DFT results

With mBJ, we obtain for ScAl5N6 (space group C2/m) (remark: doubtful) a CBM effective mass of 0.62 m0.
With DFT-PBE, we obtain for Al2AsP (space group P3m1) (+3% biaxial strain in the (10-10) plane, other dimensions held) a softest optical mode frequency at q = 0 (negative if unstable) of 94.02 1/cm and an average ε_∞ of 9.078.